DFT results

Task: estimate the r²SCAN result for Lu3TaO7 [#20] (at the lattice parameters of La3TaO7).
Answer: minimum optical phonon frequency ω_min at the Γ point (imaginary modes negative) -84.69 cm-1, average ε_∞ 4.114 and polarization-averaged long-wavelength refractive index 2.028